DFT results

## MoRh3Al2 in P4/mmm
RPA@r2SCAN results
E_form: -0.78 eV/atom

## Cd4SbAsCl2 in I-4
PET-OMat-S (machine-learned potential) results
E_form: -0.48 eV/atom

## Mg2Sc2Au3Zn in P-4m2
r2SCAN results
E_form: -0.68 eV/atom

## CoPSe in P213
LDA results
E_form: -0.60 eV/atom

## Zr2PdIn in P4/mmm
r2SCAN+D3(BJ) results
E_form: -0.53 eV/atom

## HgSiSbH in P3m1
RPA@r2SCAN results
E_form: 0.15 eV/atom

## HfZrZnGa in I-4m2
HSE06 results
E_form: -0.37 eV/atom

## PtZnSi in P4/nmm
PBEsol results
E_form: -0.47 eV/atom